Calculated properties

At the SevenNet-0 (machine-learned potential) level, a C dopant on an O site (CO) (site 1 of 2) in paramelaconite (Cu₄O₃) (substitution level 1/12) shows a substitution energy of 3.7 eV.

At the DFT-PBEsol level, the (100) surface of YVO3 (Pnma) (5.6 Å film) shows a density of states within about 0.2 eV of the Fermi energy of 0.557 states/eV per atom, a spin polarization near EF of 99.82 % and a maximum spin magnetic moment on a single atom of 1.383 Bohr magnetons.

According to DFT-HSE06, a (100)-oriented surface of CaRbF₃ (P4/mbm) (slab thickness = 12.5 Å) has an electron affinity of 1.2 eV.

At the DFT-r2SCAN level, a neutral La-on-Pd antisite (LaPd) in Al₄Cu₃PdLa₂ (P-4m2) (calculated in a cell of 40 atoms) shows a density of states within about 0.4 eV of the Fermi energy of 0.555 states/eV per atom.

At the DFT-PBEsol level, a (11-20)-oriented surface of ZnSe (R3m) (slab thickness = 9.9 Å) shows an ionisation energy of 5.7 eV. In the lab, ZnSe (F-43m) shows an ionisation energy of 6.76 eV.

According to DFT-HSE06, a neutral Al-on-Ag antisite (AlAg) in Al₄AgNi₃ (P4/mmm) (calculated in a cell of 32 atoms) has a density of states within about 0.4 eV of the Fermi energy of 0.224 states/eV per atom.

According to SevenNet-l3i5 (machine-learned potential), a Cl dopant on an O site (ClO) in YAsO (Cm) (substitution level 1/10) (remark: doubtful) has a substitution energy of 3.6 eV.

At the DFT-PBEsol level, the (11-20) surface of PtB (P-3m1) (7.7 Å film) shows a surface energy γ of 2.1 J/m2.